Computed values

fcc Kr (Fm-3m) / r2SCAN+rVV10 / NN Kr–Kr separation 3.94 angstrom